DFT results

formula; system; method; remark; core-level Al 2p3/2 binding energy (from the vacuum level of the adsorbate-free surface, calibrated to one measured line) [eV]
amorphous Al2O3 with 7.2 F per nm²; "surface Al atom (bonded to F and 4 O, and to F of the adsorbate; 3.5 Å below the adsorbate-free surface's top heavy atom) beside reacted NF3 (split into NO (with O from the slab, with no bond to the surface) and 3 × F (on Al)), coverage 0.90 per nm²"; HSE06 ΔSCF on r2SCAN+rVV10 geometries; "its lab check passed, but had no case like this; one small patch, and a learned potential made the glass; the surface is metastable, as it has a lower form; its calibration, in a metal, may not carry over; other products may be lower"; 81.67